According to DFT (r2SCAN), rhombohedral Co2Ru3Ga3 [R3m] has a modulus of rigidity (G) of 79 GPa and an elastic modulus (E) of 209 GPa.